DFT results

MnCo in Pm-3m | GGA-PBE | net spin moment: 2.02 μB per atom